DFT results

alpha-SrGeO3, (10-1)-oriented surface by DFT-r2SCAN => E_surf 0.67 J/m^2
Li3Ag3Sn intermetallic (space group P63/m), (12-31)-oriented surface by r2SCAN+rVV10 => E_surf 0.92 J/m^2